r²SCAN gives orthorhombic CuAlSeTe [I212121] an E_f of -0.57 eV/atom.
PET-OMat-S (machine-learned potential) predicts that hexagonal W2MoCrN4 [P-62m] has an E_f of -0.37 eV/atom.
r²SCAN gives CaYPt4In2 [P-6m2] an E_f of -0.95 eV/atom.
r²SCAN predicts that tetragonal Fe7Co5Ni2 [P4/mmm] has an E_f of -0.15 eV/atom.